Simulation summary

Task: estimate the r2SCAN+rVV10 result for Mg2In2Se5 (space group C2) (metal: Mg, role: anode).
Answer: average discharge voltage to a 0.05 V cutoff vs. Mg metal 0.44 V, specific capacity for magnesium down to 0.05 V 557 mAh/g and ΔV/V0 after Mg uptake to a lower cutoff of 0.05 V 35 %